Relaxed structures from a DFT study of the reaction IrCl(CO)3* → IrCl(CO)2* + CO* on Ir(111) precovered with 5.8 CH3 per nm²

They can include metastable forms and reference structures, such as a clean host or a free molecule. Learned potentials proposed many of the starting structures, and made any amorphous part.

A slab (C6H18Ir96), relaxed in rev-vdW-DF2 with the first 64 atoms held:
120
Lattice="10.9144 0 0 -5.4572 9.4522 0 0 0 30" pbc="T T F"
Ir 1.364 0.788 6
Ir 4.093 0.788 6
Ir 6.822 0.788 6
Ir 9.55 0.788 6
Ir 0 3.151 6
Ir 2.729 3.151 6
Ir 5.457 3.151 6
Ir 8.186 3.151 6
Ir -1.364 5.514 6
Ir 1.364 5.514 6
Ir 4.093 5.514 6
Ir 6.822 5.514 6
Ir -2.729 7.877 6
Ir 0 7.877 6
Ir 2.729 7.877 6
Ir 5.457 7.877 6
Ir 0 0 8.228
Ir 2.729 0 8.228
Ir 5.457 0 8.228
Ir 8.186 0 8.228
Ir -1.364 2.363 8.228
Ir 1.364 2.363 8.228
Ir 4.093 2.363 8.228
Ir 6.822 2.363 8.228
Ir -2.729 4.726 8.228
Ir 0 4.726 8.228
Ir 2.729 4.726 8.228
Ir 5.457 4.726 8.228
Ir -4.093 7.089 8.228
Ir -1.364 7.089 8.228
Ir 1.364 7.089 8.228
Ir 4.093 7.089 8.228
Ir 0 1.575 10.456
Ir 2.729 1.575 10.456
Ir 5.457 1.575 10.456
Ir 8.186 1.575 10.456
Ir -1.364 3.938 10.456
Ir 1.364 3.938 10.456
Ir 4.093 3.938 10.456
Ir 6.822 3.938 10.456
Ir -2.729 6.301 10.456
Ir 0 6.301 10.456
Ir 2.729 6.301 10.456
Ir 5.457 6.301 10.456
Ir -4.093 8.665 10.456
Ir -1.364 8.665 10.456
Ir 1.364 8.665 10.456
Ir 4.093 8.665 10.456
Ir 1.364 0.788 12.684
Ir 4.093 0.788 12.684
Ir 6.822 0.788 12.684
Ir 9.55 0.788 12.684
Ir 0 3.151 12.684
Ir 2.729 3.151 12.684
Ir 5.457 3.151 12.684
Ir 8.186 3.151 12.684
Ir -1.364 5.514 12.684
Ir 1.364 5.514 12.684
Ir 4.093 5.514 12.684
Ir 6.822 5.514 12.684
Ir -2.729 7.877 12.684
Ir 0 7.877 12.684
Ir 2.729 7.877 12.684
Ir 5.457 7.877 12.684
Ir 6.811 2.333 14.906
Ir 9.542 2.344 14.88
Ir 1.375 2.355 14.889
Ir 4.114 2.351 14.906
Ir -2.723 4.721 14.872
Ir 0.009 4.739 14.878
Ir 2.739 4.75 14.912
Ir 5.456 4.741 14.895
Ir -1.345 7.114 14.903
Ir 1.389 7.109 14.945
Ir 6.809 7.082 14.893
Ir -2.708 9.441 14.905
Ir 2.723 9.42 14.945
Ir 5.44 9.431 14.908
Ir 4.093 7.088 14.967
Ir 0.016 9.443 14.971
Ir 4.086 3.933 17.036
Ir 6.866 3.926 17.032
Ir -2.699 6.27 17.032
Ir -4.087 8.669 17.031
Ir 0.009 1.596 17.05
Ir 2.708 1.586 17.059
Ir 8.205 1.589 17.063
Ir -1.357 3.929 17.064
Ir 1.347 3.914 17.05
Ir -0.009 6.27 17.054
Ir 5.45 1.625 17.188
Ir 2.715 6.25 17.202
Ir 5.519 6.267 17.192
Ir -1.406 8.647 17.187
Ir 1.365 8.662 17.219
Ir 4.136 8.692 17.2
C 5.295 2.171 19.244
C 2.567 5.778 19.271
C 5.906 6.065 19.276
C -1.875 8.458 19.257
C 1.281 8.592 19.329
C 4.515 9.005 19.271
H 4.912 3.194 19.405
H 3.093 4.845 19.523
H 6.507 5.172 19.504
H -2.891 8.817 19.49
H 5.569 9.244 19.481
H 9.357 0.387 19.634
H 1.517 5.667 19.572
H 6.45 6.946 19.643
H -1.796 7.409 19.579
H 0.656 7.749 19.645
H 6.317 0.071 19.712
H 4.6 1.48 19.739
H 6.294 2.119 19.701
H 2.284 8.465 19.733
H 4.945 5.982 19.793
H 3.013 6.608 19.831
H 4.263 8.081 19.805
H -1.155 9.062 19.819
